Calculations on HfSn<sub>3</sub>S<sub>3</sub>Se<sub>5</sub> (P3m1) (+1% biaxial strain in the (0001) plane) with r²SCAN+rVV10 yield an E<sub>onset</sub> (α = 10 μm⁻¹) of 2.050 eV, a reflectivity at 589 nm of 32.90 %, a real refractive index (589 nm) of 3.607, an imaginary part of the refractive index at 589 nm of 0.526, a real refractive index (193 nm) of 2.097 and an imaginary part of the refractive index at 193 nm of 2.477. With r²SCAN+D3(BJ), we obtain for GaSeCl (Pmmn) an E<sub>onset</sub> (α = 10 μm⁻¹) of 2.646 eV, a reflectivity at 589 nm of 24.59 %, a real refractive index (589 nm) of 2.964, an imaginary part of the refractive index at 589 nm of 0.093, a real refractive index (193 nm) of 2.293 and an imaginary part of the refractive index at 193 nm of 1.467. With evGW0@PBEsol, we obtain for LaSiO (R-3m) an E<sub>onset</sub> (α = 10 μm⁻¹) of 1.936 eV, a reflectivity at 589 nm of 31.87 %, a real refractive index (589 nm) of 3.503, an imaginary part of the refractive index at 589 nm of 0.538, a real refractive index (193 nm) of 1.870 and an imaginary part of the refractive index at 193 nm of 1.579. Calculations on TiSHCl (R3m) with HSE06+D3 yield an E<sub>onset</sub> (α = 10 μm⁻¹) of 2.387 eV, a reflectivity at 589 nm of 26.97 %, a real refractive index (589 nm) of 3.161, an imaginary part of the refractive index at 589 nm of 0.004, a real refractive index (193 nm) of 1.512 and an imaginary part of the refractive index at 193 nm of 1.934.